formula  space group  method  number of interstitial electrons per formula unit
tetragonal Zr₄CuZn  P4/mcc  r²SCAN  0.08
Lu  P63/mmc  r²SCAN  0.02